First-principles data

Q: What does PET-OMat-S (machine-learned potential) give for SrCaSb4 (P-1, No. 2) (-1% equibiaxial strain in (001)) (remark: without LO-TO splitting)?
A: The highest Γ-point phonon frequency is 163 1/cm.

Q: What does PET-OMat-S (machine-learned potential) give for Hf2PdSi2 (Immm, No. 71) (remark: without LO-TO splitting)?
A: The highest Γ-point phonon frequency is 436 1/cm.

Q: What does PBEsol give for GaB2P3 (P3m1, No. 156) (remark: without LO-TO splitting)?
A: The highest Γ-point phonon frequency is 750 1/cm.

Task: estimate the PBEsol result for Ti3Pt2Ga (P4/mmm) (remark: without LO-TO splitting).
Answer: highest Γ-point phonon frequency 295 1/cm

Q: What does LDA give for Ca2Al2Se5 (P-3m1, No. 164) (remark: without LO-TO splitting)?
A: The highest Γ-point phonon frequency is 467 1/cm.

Task: estimate the PBEsol result for Co2PtNiAlSi (I212121, No. 24) (-1.5% equibiaxial strain in (100)) (remark: without LO-TO splitting).
Answer: highest Γ-point phonon frequency 447 1/cm

Q: What does HSE06 give for CuAl2AsS2 (I-4m2, No. 119) (remark: without LO-TO splitting)?
A: The highest Γ-point phonon frequency is 461 1/cm.

Task: estimate the PBEsol result for NbCu2 (P6/mmm, No. 191) (12 GPa) (remark: without LO-TO splitting).
Answer: highest Γ-point phonon frequency 282 1/cm

Q: What does PET-MAD-S 1.6 (machine-learned potential) give for Hf4PdPt3Ge4 (P-43m, No. 215) (remark: without LO-TO splitting)?
A: The highest Γ-point phonon frequency is 211 1/cm.

Q: What does r2SCAN give for Ba2CaZnC4O12 (Pm) (remark: without LO-TO splitting)?
A: The highest Γ-point phonon frequency is 1575 1/cm.

Q: What does PBEsol give for Ba2Sr2Cd4Si3Ge (I4mm) (remark: without LO-TO splitting)?
A: The highest Γ-point phonon frequency is 233 1/cm.

Task: estimate the LDA result for Pb2HgSn2S5 (R-3m, No. 166) (remark: without LO-TO splitting).
Answer: highest Γ-point phonon frequency 237 1/cm

Task: estimate the PET-OMat-S (machine-learned potential) result for YPt4In (F-43m, No. 216) (remark: without LO-TO splitting).
Answer: highest Γ-point phonon frequency 230 1/cm

Q: What does MACE-MPA-0 (machine-learned potential) give for YAg5 (F-43m, No. 216) (remark: without LO-TO splitting)?
A: The highest Γ-point phonon frequency is 226 1/cm.

Task: estimate the Stillinger-Weber (force field) result for Cd3Zn2Se2Te3 (R3m, No. 160) (remark: without LO-TO splitting).
Answer: highest Γ-point phonon frequency 293 1/cm

Task: estimate the r2SCAN result for Cs2KRbAu4Se4 (Imm2, No. 44) (uniaxial ε_[100] = +2%, ε_⊥ = 0) (remark: without LO-TO splitting).
Answer: highest Γ-point phonon frequency 230 1/cm